Simulation summary

shorted metal-ferroelectric-metal structure of Pca2_1 Hf₀.₅Zr₀.₅O₂(001) with Ta-terminated TaN(111) as top and bottom electrodes, 8 cation planes thick, ordered alloy, rock-salt TaN strained to fit the film, abrupt single-domain model, polarization counted from cubic fluorite, with 1/2 O removed and 1/2 N added for each outermost cation at its top interface, polarized away from the top interface, planes counted from the interface that the polarization points away from
functional: r2SCAN+rVV10
remark: not checked against measurements; an electrode reconstructed
average cation Bader charge in cation layer 1: 2.44 e
average cation Bader charge in cation layer 2: 2.67 e
average cation Bader charge in cation layer 3: 2.67 e
average cation Bader charge in cation layer 4: 2.67 e
average cation Bader charge in cation layer 5: 2.67 e
average cation Bader charge in cation layer 6: 2.67 e

GaAl3P4 (P-43m), Si on Al's site, an ordered alloy, with the pure elements as reservoirs
functional: rev-vdW-DF2 with HSE06 band edges
remark: not checked against measurements
E_form (EF at midgap): 1.00 eV
equilibrium charge state for a mid-gap Fermi level: 1 e

gas-phase formation of Ru(OH)₃F₂ and HF from Ru(OH)₂F₃ and H₂O by protonolysis
functional: transition-state theory with Eckart tunneling on ωB97M-V//ωB97X-D3(BJ)
remark: this method missed its lab check on rates
log10 k_HPL at 100 °C (k in cm³/molecule/s): -14.7
log10 k_HPL at 200 °C (k in cm³/molecule/s): -14.5
log10 k_HPL at 300 °C (k in cm³/molecule/s): -14.3
log10 k_HPL at 400 °C (k in cm³/molecule/s): -14.2

P_Rh at the RhAl(110)/α-quartz SiO₂(0001) coincidence interface with O-terminated SiO₂, one solute atom per 1.25 nm², matched at 10:6 surface cells, rotated by 0°, SiO2 strained by 0.9% and -1.1%
functional: r2SCAN
remark: not checked against measurements; an idealized interface, with no sites tried inside the SiO2; the partner has distorted; a lower, rearranged form isn't counted; the conductor would break within itself first; the fracture surfaces are metastable; the bare oxygen-rich face may have a lower form
free surface segregation energy, bulk RhAl substitutional site → RhAl fracture surface (negative when surface-bound): -4.56 eV

zircon-type hafnium orthosilicate, Al at the Si position complexed with Al at the Si position (AlSi–AlSi), charge 0, atom: O with 1 O at 1.49 Å, 1 Al at 1.85 Å and 1 Hf at 2.12 Å, 1.9 Å from the defect
functional: PBEsol ΔSCF on r2SCAN geometries
remark: such values missed their lab check; less sure, as charge may have moved towards the hole
change in oxygen 1s binding energy from its perfect-crystal value: 2.17 eV

fluorinated monoclinic HfO2(001), with 7.6 bridging F per nm², surface Hf atom (bonded to 4 O and 2 F, and to F of the adsorbate; 0.9 Å below the adsorbate-free surface's top heavy atom) beside intact adsorbed MoF6, coverage 0.95 per nm²
functional: r2SCAN ΔSCF on r2SCAN+rVV10 geometries
remark: its lab check passed, but had no case like this; one of several forms of this termination; the surface is metastable, as it has a lower form; partly dissociated, with a bond stretched by over 18%; at best metastable, as a reacted form is lower; less sure for a transition metal in a compound
Hf 4f7/2 binding energy shift relative to the substrate peak: 0.28 eV
Hf 4f7/2 CLS in the initial-state approximation, relative to the substrate peak: -0.04 eV
final-state contribution to the Hf 4f7/2 core-level shift relative to the substrate peak: 0.32 eV

amorphous oxide of In and Zn in the atomic ratio 2:1, O atom (bonded to 2 In and 1 Zn; 3.69 Å from the defect) at an O vacancy (charge 0; the missing O was bonded to 3 In; nearest metals In at 1.6 Å, In at 2.0 Å, In at 2.1 Å, Zn at 3.6 Å and Zn at 3.6 Å)
functional: r2SCAN
remark: such values missed their lab check; a learned potential made the glass
NQCC C_Q for ¹⁷O: 3.07 MHz
EFG asymmetry parameter η: 0.58

amorphous oxide of Ga and Zn in the atomic ratio 1:1, Ga atom (with a share of the trapped electrons; neighbours O at 1.86, 1.97 and 2.11 Å; nearest metal Zn at 2.59 Å; 1.55 Å from the defect) at an O vacancy (charge 0; the missing O was bonded to 2 Ga and 1 Zn; nearest metals Ga at 1.6 Å, Zn at 1.7 Å, Ga at 2.8 Å, Zn at 3.0 Å and Ga at 3.2 Å)
functional: r2SCAN
remark: not checked against measurements; a learned potential made the glass; with the core hole its sign may differ
initial-state contribution to the Ga 1s binding energy shift from the average over Ga atoms in the defect-free film: 0.06 eV
initial-state contribution to the Ga 1s binding energy shift, referenced to the same atom with no defect present: -0.16 eV

bilayer of SnSSe (S-Sn-Se from the bottom) on SnSSe (Se-Sn-S from the bottom) in AcB CbA stacking, sites lettered from the bottom, anions in capitals
functional: LDA
remark: not checked against measurements
spacing of the atomic planes bounding the van der Waals gap: 2.868 Å
interlayer shear mode of rigid layers: 15.5 1/cm
rigid-layer breathing mode frequency: 29.5 1/cm

α-cristobalite SiO₂(101) slab bearing 4.9 single silanols (≡Si-OH) per square nanometer of surface, band of the O-H stretch of OH bonded to Si (one mode per cell) at the reacting site before the step O-Hf(C5H5)(OH)2* + H2O → O-Hf(OH)3* + CpH (earlier: HfCp(NMe2)3 binds at O-H and loses NMe2 as HNMe2, then H2O replaces the grafted group's NMe2 with OH, releasing HNMe2 (twice)), 1.6 nm² cell
functional: PBEsol
⟨d⟩ of the stretching bonds: 0.978 Å

TiN(111)/o-Hf₀.₅Zr₀.₅O₂/TiN(111) capacitor with 5.6 excess O atoms/nm², interstitial F (1.6 Å into the electrode from the electrode's outer plane that the polarization points towards; nearest its centre are F at 0.0 Å, Ti at 2.1 Å and Ti at 2.1 Å) in a stack
functional: PBEsol on r2SCAN geometries
remark: atoms' shifts narrowly missed their lab check; one small model of the interface; the oxide has a head-to-head domain wall; includes a wider rearrangement of the stack; atoms move off their sites; the defect has rebonded away from its first site
defect-induced Ti 2p BE shift without final-state effects (mean of 3 atoms 2.1 Å from the defect center): 0.03 eV
initial-state contribution to the defect-induced N 1s binding-energy shift of an atom 2.3 Å from the defect's center: -1.64 eV
initial-state contribution to the defect-induced Ti 2p binding-energy shift of an atom 2.4 Å from the defect's center: 0.16 eV
initial-state contribution to the defect-induced Ti 2p binding-energy shift of an atom 2.5 Å from the defect's center: 0.03 eV
defect-induced N 1s BE shift without final-state effects (mean of 2 atoms 2.6 Å from the defect center): 0.02 eV
initial-state contribution to the defect-induced N 1s binding-energy shift of an atom 2.7 Å from the defect's center: 0.07 eV

gas-phase dissociation CoCp(CO)(thf) → CoCp(CO) + THF, thf: tetrahydrofuran
functional: B2GP-PLYP-D3(BJ)//ωB97X-D3(BJ)
remark: not checked against measurements; the double hybrid and the other functionals disagree; a ground state's spin is unsure; spin-contaminated
bond cleavage energy at 0 K: -0.18 eV

amorphous oxide of In and Ga in the atomic ratio 1:5, H atom (neighbours Ga at 1.53 Å (which has 3 O); nearest O at 2.56 and 2.62 Å) at an O vacancy holding one H (charge -1; as H on metal; the missing O was bonded to 3 Ga; nearest metals Ga at 1.8 Å, Ga at 1.8 Å, Ga at 2.0 Å, Ga at 3.3 Å and Ga at 3.6 Å)
functional: HSE06 on r2SCAN geometries
remark: such values missed their lab check, which had only other elements; a learned potential made the glass; metals trap two of the electrons, and in HSE06 such forms are almost never as stable as charge +1
²H quadrupole coupling constant C_Q: 0.086 MHz
EFG asymmetry parameter η: 0.05

gas-phase formation of SiH₃OCH(CH₃)₂ and HN(CH₃)₂ from SiH₃N(CH₃)₂ and CH₃CH(CH₃)OH by protonolysis
functional: CCSD(T)//ωB97X-D3(BJ)
ΔH of reaction at 298 K: -41.2 kJ mol⁻¹

Nb₄N₃ (I4/mmm), Cd diffusion via vacancies, on Nb's site, paired with a vacancy of Nb
functional: PBEsol on r2SCAN geometries
remark: not checked against measurements; activation energies built on it missed their lab check
barrier to migration parallel to the (001) plane: 3.53 eV
Em (3D), upper bound: 4.04 eV
energy of the highest solute–vacancy exchange transition state above the lowest-energy solute–vacancy pair: 2.12 eV

Si(111), with one OH on each top Si atom, reaction O-H* + SiH3(NiPr2) → O-SiH3* + HNiPr2 (first ligand exchange), 1.15 nm² cell
functional: transition-state theory on r2SCAN+rVV10
remark: this method missed its lab check on barriers
log10(k/s⁻¹) from the adsorbed state at 100 °C: 6.3
log10(k/s⁻¹) from the adsorbed state at 200 °C: 7.5
log10(k/s⁻¹) from the adsorbed state at 300 °C: 8.3
log10(k/s⁻¹) from the adsorbed state at 400 °C: 8.9

rutile SnO2 (P42/mnm), Cu on Sn's site, net spin 4 μB at charge +1 and 3 μB at charge 0, in a metastable form at charge 0
functional: HSE06
remark: the spin is unsure
ΔQ (+1/0): 3.03 amu^½ Å
peak atomic displacement for the +1/0 charge-state pair: 0.18 Å

4H-carborundum (P6₃mc), Ga at the Si position complexed with a native C interstitial (Ga_{Si}–Cᵢ), 4H polytype, charge +1, on the Si site with 4 C at 1.89 to 1.90 Å and the C site with 4 Si at 1.89 Å, atom: Ga with 5 C at 1.95 to 2.47 Å, part of the defect
functional: PBEsol ΔSCF on r2SCAN geometries
remark: such values missed their lab check, which had only other elements
Ga 2p core-level shift with respect to Ga_Si in the -1 charge state: 1.45 eV

gas-phase protolysis Sc(N(CH₃)₂)3 + HBr → Sc(N(CH₃)₂)2Br + HN(CH₃)₂
functional: ωB97X-D3(BJ)
Sc–N interatomic distance for the bond that reacts in the first reactant: 2.00 Å
Mayer's bond order for the reacting scandium-nitrogen bond in the first-listed reactant: 0.88
Hirshfeld charge of Sc in the first reactant: 0.68 e
separation between the H and Br atoms of the second reactant's reacting bond: 1.42 Å
MBO of the reacting H–Br bond in reactant 2: 0.99

β-gallia, P at the O position (PO), on the O site with 3 Ga neighbours at a mean 1.87 Å, net spin 1 μB at charge +2 and 0 μB at charge +1, in a metastable form at charge +2
functional: HISS
remark: one charge is never the lowest (negative U); such values missed their lab check
spectral width of the emission at T = 0 K (e⁻ capture, initial q = +2): 0.59 eV

(Ca, Zr)-codoped w-GaN with Ca on 16.7% and Zr on 16.7% of cation sites, (0001) film at +2% biaxial strain, one quasi-random Ga32Ca8Zr8N48 cell
functional: r2SCAN+rVV10
remark: this method missed its lab check
ε∞,⊥: 6.07
ε∞ (E ∥ c): 6.10

a free-standing (101) film of 2 cation layers cut from tetragonal (P42/nmc) Hf0.5Zr0.5O2, indexed on a 3.6 × 3.6 × 5.2 Å cell, Hf and Zr in alternate planes, with 4 × (O replaced by 2 F) on each face per 45 Å² cell
functional: r2SCAN+rVV10
remark: not checked against measurements; the film left that phase as it relaxed, and what it became depends on the search
vacuum-level difference ΔE_vac between the two sides (absolute value): 0.05 eV

the gas-phase dissociative ionization e⁻ + ZrF3(NMe2) → ZrF2(NMe2) + F⁺ + 2 e⁻
functional: CCSD(T)//ωB97X-D3(BJ)
remark: not checked against measurements
0 K thermochemical limit for the reaction: 24.00 eV

amorphous oxide of In and Zn in the atomic ratio 1:3, In atom (with a share of the trapped electrons; neighbours O at 2.15, 2.15, 2.23 and 2.34 Å; nearest metal Zn at 2.70 Å; 2.08 Å from the defect) at an O vacancy (charge 0; the missing O was bonded to 2 In and 1 Zn; nearest metals Zn at 1.2 Å, In at 1.9 Å, In at 2.1 Å, Zn at 3.2 Å and Zn at 3.4 Å)
functional: r2SCAN
remark: not checked against measurements; a learned potential made the glass; with the core hole its sign may differ
initial-state contribution to the In 1s binding energy shift from the average over In atoms in the defect-free film: 0.48 eV
initial-state contribution to the In 1s binding energy shift, referenced to the same atom with no defect present: 0.30 eV